First-principles data

Na6H2Cl3F (#8) / HSE06 hybrid DFT / mean F–neighbor distance (6 nearest neighbors) 2.496 Å / mean Cl–neighbor distance (6 nearest neighbors) 2.750 Å